First-principles data

r²SCAN run on O vacancy near the interface of SiO2 on polar 4H-SiC surfaces, 0.7 Å into the amorphous SiO2 from interface 2, the C face, (000-1), of 4H-SiC against SiO2 (remark: one site in one model; one charge is only metastable; the defect moves or rebonds away from this site; the same calculation in HSE06 missed its lab check) finished: ε(0/-2) − E_VBM, 4H-SiC = 3.09 eV, ε(-1/-2) − E_VBM, 4H-SiC = 2.79 eV
r²SCAN run on near-interface V_O at the 4H-SiC(0001)/Al2O3 interface, 0.8 Å into the amorphous Al2O3 from interface 1, the Si face, (0001), of 4H-SiC against Al2O3 (remark: one site in one model; includes a wider rearrangement of the stack; a lower structure may be missing; the same calculation in HSE06 missed its lab check) finished: ε(+2/0) − E_VBM, 4H-SiC = 0.67 eV